{"compound": "unmodified β-Ga2O3(010) surface", "system": "ligand transfer O* + Hhfac → O-H* + hfac*, which hands hfac to a top Ga atom (originally bonded to 3 O), 1.37 nm² supercell", "method": "rev-vdW-DF2//r2SCAN+rVV10", "remark": "not checked against measurements; the surface is metastable, as it has a lower form", "E(product) − E(separated reactants) [eV]": -2.51, "reaction energy (from the separated reactants to the product, in the surface's lowest form found) [eV]": -2.60}
{"compound": "native oxide of molybdenum, modeled as amorphous MoO3 with 4.1 OH per nm²", "system": "reaction O-H* + MoO2Cl2 → O-MoO2Cl* + HCl at a full inhibitor layer of (dimethylamino)trimethylsilane (bound by SiMe3(NMe2) + H* → SiC3H9* + C2H7N; 2.7 per nm²), 1.46 nm² supercell, gas pressure 10 Pa", "method": "transition-state theory on optB88-vdW//r2SCAN+rVV10", "remark": "not checked against measurements; a surface atom is drawn up, over an unknown barrier; from a constrained structure, not a true saddle; one patch of a glass that a learned potential made; the products lie above the transition state; with estimated vibrations", "Arrhenius Ea of the reaction from the adsorbed state at 400 °C [eV]": 0.32, "log10 k_fwd (k_fwd in s⁻¹, adsorbed reactant) at 400 °C": 10.9, "log10 γ (γ = reaction probability per collision) at 400 °C": -3.8}
{"compound": "amorphous SiO2 surface bearing 4.1 OH groups per nm²", "system": "reaction O-H* + Ru(EtCp)2 → O-Ru(EtCp)* + EtCpH (Ru(EtCp)2 = bis(ethylcyclopentadienyl)ruthenium) at a full inhibitor layer of trimethoxy(phenyl)silane (bound by SiPh(OMe)3 + H* → SiC8H11O2* + CH4O; 2.1 per nm²), surface cell area 1.45 nm²", "method": "r2SCAN+rVV10", "remark": "one patch of a glass that a learned potential made; the slab has a lower form", "dTS(H–C), reacting atoms [Å]": 1.38, "dTS(Ru–O), reacting atoms [Å]": 2.23, "dTS(O–H), reacting atoms [Å]": 1.21, "shortest reacting Ru–C distance at the TS (of 5) [Å]": 2.18, "rTS(Ru–C), longest of 5 reacting contacts [Å]": 2.95}
{"compound": "InGaZnO4 (amorphous, quench rate = 270 K/ps)", "system": "Ga atom (neighbours O at 1.82, 1.86 and 1.91 Å; H at 1.57 Å; nearest metal Ga at 3.12 Å; 1.57 Å from the defect) at an O vacancy holding one H (charge +1; as H on metal; the missing O was bonded to 1 In, 1 Ga and 2 Zn; nearest metals Ga at 1.9 Å, Zn at 2.4 Å, Zn at 2.5 Å, In at 2.8 Å and Ga at 3.3 Å)", "method": "HSE06 on r2SCAN geometries", "remark": "such values missed their lab check; a learned potential made the glass", "⁷¹Ga NMR quadrupolar coupling parameter C_Q [MHz]": 23.3, "asymmetry parameter η of the electric field gradient tensor": 0.78}
{"compound": "SiH3Cl on the Mo/Si-terminated (110) surface of tetragonal MoSi2", "method": "optB88-vdW//rev-vdW-DF2", "remark": "the same calculation in rev-vdW-DF2 missed its lab check", "adsorbate binding energy (negative = attractive) [eV]": -1.52, "energy of formation from SiH4(g), HCl(g) and H2(g) [eV]": -2.31}
{"compound": "4H-silicon carbide", "space_group": "P63mc", "system": "vacancy-assisted diffusion of substitutional tin on silicon sites, path: the lowest for long-range travel within one plane, charge 0", "method": "r2SCAN", "remark": "not checked against measurements", "migration barrier Em [eV]": 5.69}
{"compound": "cubic copper diselenide", "system": "DFT-r2SCAN optimised crystal structure", "method": "r2SCAN + Boltzmann transport with a constant mean free path", "remark": "this method missed its lab check", "apparent carrier conc. n_Hall at 295 K (from magnitude of avg. RH) [×10²² cm⁻³]": 3.08, "Hall mobility at 295 K normalized to a 1 nm mean free path [cm2/V·s]": 1.33}
{"compound": "Al(EtCp)Cl2 adsorbed on Al/Co-terminated CoAl(110)", "method": "detailed balance with unit sticking on RPBE//rev-vdW-DF2", "remark": "the same calculation in rev-vdW-DF2 missed its lab check on binding energies", "log₁₀ of the desorption rate coefficient in s⁻¹ at 200 °C": 7.5, "log₁₀ of the desorption rate coefficient in s⁻¹ at 300 °C": 9.6, "log₁₀ of the desorption rate coefficient in s⁻¹ at 400 °C": 11.0}
{"compound": "polar orthorhombic (Pca21) ZrO2 with Pb on 9.38% of the cation sites and compensating vacancies on 4.69% of the O sites", "system": "stress-free, one quasi-random Zr29Pb3O61 cell, single domain, axis 1 the long one and 3 along the polarization as counted from fluorite", "method": "HSE06", "remark": "not checked against measurements", "C11 [GPa]": 265, "C22 [GPa]": 288, "C33 [GPa]": 307, "C23 [GPa]": 88, "C13 [GPa]": 76, "C12 [GPa]": 98}
{"compound": "titanium-doped HfO2 in the polar Pca2_1 phase, Ti on 6.25% of cation sites", "system": "(111) film, +3% biaxial strain, Hf30Ti2O64 SQS cell, single domain, axis 1 = long axis, axis 3 ∥ P (fluorite reference)", "method": "LDA", "remark": "not checked against measurements; linear only in small strains", "piezoelectric constant e33 [C/m2]": -2.13, "piezoelectric constant e31 [C/m2]": -3.75, "piezoelectric constant e32 [C/m2]": -2.51, "piezoelectric constant e15 [C/m2]": -0.80, "piezoelectric constant e24 [C/m2]": 0.71}
{"compound": "h-boron nitride", "system": "Ta(B)", "method": "DD-RSH-CAM", "r_min(Ta–N), charge state q = -1 [Å]": 1.97, "Ta displacement from the ideal lattice site, charge state -1 [Å]": 1.27, "r_min(Ta–N), charge state q = -2 [Å]": 2.01, "Ta displacement from the ideal lattice site, charge state -2 [Å]": 1.38}
{"compound": "bilayer of α-In2Se3 (fourfold side down) on α-In2Se3 (fourfold side up) in AcBbA CbBaC stacking", "system": "stacking sequence read from the bottom up, capital letters denote anions", "method": "LDA", "remark": "not checked against measurements", "VB edge position relative to E_vac on the upper side [eV]": -6.477, "conduction-band minimum (CBM) measured from the upper-surface vacuum level [eV]": -6.018}
{"compound": "the gas-phase ion-pair formation e⁻ + HfCl2(NMe2) → HfCl(NMe2)⁺ + Cl⁻ + e⁻", "method": "r2SCAN-D4//ωB97X-D3(BJ)", "remark": "not checked against measurements", "thermodynamic threshold energy at 0 K [eV]": 8.26}
{"compound": "amorphous HfO2 surface bearing 6.7 OH groups per nm²", "system": "reaction AsH3 → AsH2* + H* (with the H going to the surface's O), surface cell area 1.19 nm²", "method": "ωB97M-V//r2SCAN+rVV10", "remark": "r2SCAN+rVV10 missed its lab check on barriers; one patch of a glass that a learned potential made; other bonds change too", "ΔE‡ (from the adsorbed state) [eV]": 1.00, "saddle-point energy relative to the isolated reactants [eV]": 0.41}
{"compound": "bare Rh(111)", "system": "C atom (in C2H5Zn; bonded to 2 H, C and Zn) of reacted ZnEt2 (split into C2H5Zn (on Rh) and C2H5 (on Rh)), coverage 1.01 per nm²", "method": "r2SCAN+rVV10", "remark": "other products may be lower", "C–H bond length [Å]": 1.09, "C-C bond distance [Å]": 1.52, "C–Zn bond length [Å]": 1.96, "height h above the top non-H atom of the adsorbate-free slab [Å]": 4.0}
{"compound": "YIrGe2", "space_group": "Immm", "system": "r²SCAN geometry, a < b < c setting", "method": "r2SCAN + SOC + Boltzmann transport with a constant mean free path", "remark": "the same calculation in r2SCAN missed its lab check; so anisotropic that a polycrystal's value can lie far from the mean", "apparent carrier conc. n_Hall at 295 K (from magnitude of avg. RH) [×10²² cm⁻³]": 1.37, "Hall mobility at 295 K normalized to a 1 nm mean free path [cm2/V·s]": 1.70}
{"compound": "wurtzite AlN", "space_group": "P63mc", "system": "interstitial Ta, charge +5", "method": "r2SCAN + T-matrix", "remark": "not checked against measurements; the defect's scattering is probably a little low; a weak resonance can come from the cell's size", "ν_res for phonon scattering [THz]": 2.7}
{"compound": "ruthenium", "space_group": "P63/mmc", "system": "decohesion between adjacent (01-12) planes, cut across the 0.53 Å interlayer gap", "method": "r2SCAN", "tensile stress across the cleavage plane when rigidly opened by 0.15 Å [GPa]": 25.0, "tensile stress across the cleavage plane when rigidly opened by 0.3 Å [GPa]": 37.6, "tensile stress across the cleavage plane when rigidly opened by 0.45 Å [GPa]": 42.4, "tensile stress across the cleavage plane when rigidly opened by 0.53 Å [GPa]": 43.0, "tensile stress across the cleavage plane when rigidly opened by 0.6 Å [GPa]": 42.7, "tensile stress across the cleavage plane when rigidly opened by 0.8 Å [GPa]": 39.7}
{"compound": "an O vacancy in amorphous In-Ga-Zn oxide (In:Ga:Zn = 1:4:1)", "system": "174-atom sample no. 4", "method": "HSE06", "remark": "a learned potential made the glass; not checked against measurements; the RPA puts such levels lower in energy", "Ec − E(+2/0), lowest-energy site for each charge state [eV]": 0.26}
{"compound": "SiHF3_ads on molybdenum (321)", "method": "RPBE//rev-vdW-DF2", "remark": "the same calculation in rev-vdW-DF2 missed its lab check; some starts fell apart, so it may be short-lived", "adsorbate binding energy (negative = attractive) [eV]": 0.14, "energy of formation from HF(g), SiH4(g) and H2(g) [eV]": -3.38}
{"compound": "beta-Si3N4", "space_group": "P63/m", "system": "Fe on Si's site, net spin 4 μB at charge 0 and 5 μB at charge -1", "method": "HISS", "remark": "the spin is unsure; may be a broken-symmetry spin state; such values missed their lab check", "ΔE_rel at q = 0, initial geometry q = -1 [eV]": 0.80, "Huang-Rhys parameter for charge state 0, from the relaxed geometry of charge state -1": 11, "accepting-mode phonon energy ħΩ for charge state 0, along the 0/-1 configuration coordinate [meV]": 64, "ΔE_rel at q = -1, initial geometry q = 0 [eV]": 0.89, "Huang-Rhys parameter for charge state -1, from the relaxed geometry of charge state 0": 11, "accepting-mode phonon energy ħΩ for charge state -1, along the 0/-1 configuration coordinate [meV]": 73}
{"compound": "gas-phase reaction between Si2H6 and atomic Br yielding SiH3SiH2 and HBr by abstraction", "method": "ωB97X-D3(BJ)", "length of the reacting Si–H bond in the first reactant [Å]": 1.49, "MBO of the reacting Si–H bond in reactant 1": 0.95, "Hirshfeld partial charge on Si at the reaction center of the first reactant [e]": 0.20}
{"compound": "[Pb(C2H6O7P2)(H2O)3](aq)", "system": "roughly square pyramidal, singlet, ligand bound by 2 phosphoryl O, protonated at alcohol O and phosphoryl O ×2; ligand, in any protonation state: 1-hydroxyethane-1,1-diphosphonate", "method": "ωB97M-V/SMD//B3LYP-D4 with no outer waters", "HOMO level [eV]": -9.765, "lowest virtual orbital energy εL (possibly a diffuse state) [eV]": 0.680, "implicit solvation energy [kJ/mol]": -184.3, "electric dipole moment [D]": 9.75}
{"compound": "electron-attachment-induced cleavage of vapor-phase CHF2Br into neutral CHFBr and the atomic fluorine anion", "method": "PBE0-D3(BJ)//ωB97X-D3(BJ)", "remark": "not checked against measurements", "thermodynamic threshold energy at 0 K [eV]": 1.68}